Computed values

* isolated slab with 8 metal-atom layers built from bulk P21/c HfO2 in the (-101) orientation, Cl substituted for O at 2 Cl per O, 1 O replaced per 35 Å² on each face: r²SCAN+rVV10 (remark: not checked against measurements) cation layer 1–2 spacing (surface layer = 1, avg. of both sides) 1.867 Å, cation layer 2–3 spacing (surface layer = 1, avg. of both sides) 2.046 Å, cation layer 3–4 spacing (surface layer = 1, avg. of both sides) 1.969 Å, cation layer 4–5 spacing (surface layer = 1, avg. of both sides) 1.972 Å
* freestanding Hf0.5Zr0.5O2 membrane with (111) faces and 5 cation layers, derived from the polar oIII polymorph (Pca2_1), both faces modified, each with 1 × (2 Cl replacing one O) per 45 Å² cell, Hf and Zr occupying alternate planes, polar along c: r²SCAN+rVV10 (remark: not checked against measurements; it may have no barrier to the lower form; only metastable) cation sublattice layer spacing L1–L2 (L1 at the positive face of the polarization P) 2.978 Å, cation sublattice layer spacing L2–L3 (L1 at the positive face of the polarization P) 2.963 Å, cation sublattice layer spacing L3–L4 (L1 at the positive face of the polarization P) 2.976 Å, cation sublattice layer spacing L4–L5 (L1 at the positive face of the polarization P) 2.985 Å
* vacuum-separated ZrO2 (100) slab containing 3 cation planes and constructed from the antipolar orthorhombic structure (space group Pbca), Miller indices referred to a 10.1 × 5.3 × 5.1 Å cell, clean surface: r²SCAN+rVV10 (remark: not checked against measurements; it may have no barrier to the lower form; only metastable) interplanar spacing of cation planes 1 and 2, indexed from the surface with the higher vacuum energy level 2.657 Å, interplanar spacing of cation planes 2 and 3, indexed from the surface with the higher vacuum energy level 2.326 Å
* free-standing α-PbO2-type (Pbcn) TiO2(110) slab with 2 cation layers, Miller indices referred to a 4.5 × 5.5 × 4.9 Å cell, clean surface: r²SCAN+rVV10 (remark: not checked against measurements) cation layer 1–2 spacing (surface layer = 1, avg. of both sides) 3.457 Å
* a free-standing (01-12) film of 6 cation layers cut from α (corundum, R-3c) Ga2O3, indexed on a 5.0 × 5.0 × 13.4 Å cell, bare: r²SCAN+rVV10 (remark: not checked against measurements) cation layer 1–2 spacing (surface layer = 1, avg. of both sides) 1.379 Å, cation layer 2–3 spacing (surface layer = 1, avg. of both sides) 2.169 Å, cation layer 3–4 spacing (surface layer = 1, avg. of both sides) 1.496 Å